Simulation summary

| Formula | Case | Theory | Remark | B IAO charge (ground state) [e] |
|---|---|---|---|---|
| SiO₂/4H-SiC (polar faces) | added B atom (bonded to 3 C at 1.64 to 1.66 Å; 1.2 Å into the 4H-SiC from the interface at the Si face (0001) of 4H-SiC) at a Si dangling bond (backed by three C) with B in place of the Si (charge 0; 1.2 Å into the 4H-SiC from the interface at the Si face (0001) of 4H-SiC) in a stack | HSE06 hybrid DFT | one small model of the interface | 0.24 |